Compound & Case & Method & Remark & net growth per cycle (GPC) of Ni at 100 °C [atoms/nm²] \\
\hline
thermal ALD of Ni on Ni(111) using NiCl₂ and B₂H₆ & doses: 10 Pa for 2 s then 100 Pa for 10 s, with 5 s purges & a mean-field microkinetic model on rev-vdW-DF2 (worse than guessing on published processes) & this model missed its lab check; growth may be false or begin too cold, as the functionals may put it too far downhill; saturation is unsure, as dense layers rebuild the surface; self-limited growth, with solid Ni2B favoured; growth may be false, as a reactant would probably just condense & 11 \\